DFT results

HLE17 predicts that ordered Hf<sub>0.5</sub>Zr<sub>0.5</sub>SiC<sub>2</sub> in P3m1 has a threshold energy for strong absorption (10 per micrometer) of 1.355 eV, a R(589 nm) of 28.70 %, a refractive index at 589 nm of 2.919, an optical extinction coefficient at a wavelength of 589 nm of 1.008, a refractive index at 193 nm of 2.581 and an optical extinction coefficient at a wavelength of 193 nm of 2.115.